Calculated properties

Crystal	Space group	System	Theory	Remark	Result
luzonite Ga3AlAs4	P-43m	B on Ga's site, an ordered alloy	r²SCAN	-	Bader charge of the B atom in charge state 0 0.25 e
clean (2×4)-reconstructed (001) surface of InP with mixed dimers	-	neutral B atom on In's site, cell cross-section 2.77 nm² parallel to the surface	r²SCAN+rVV10	includes a rearrangement of the surface	Bader charge of the B atom (in the second atomic layer (a fourfold site next to one cation)) 0.44 e
rhombohedral Bi₃SbTe₆	#166	interstitial B, alloy with an ordered atomic arrangement	r²SCAN+rVV10	-	Bader charge of the B atom in charge state +3 -0.06 e; Bader charge of the B atom in charge state +1 -0.09 e
triclinic ordered GeSe₀.₂₅S₀.₇₅	#2	B substituting for Ge, ordered alloy, 2i site coordinated by 2 S and 1 Se, mean distance 2.47 Å	r²SCAN+rVV10	-	Bader charge of the B atom in charge state +1 1.47 e; Bader charge of the B atom in charge state -1 0.88 e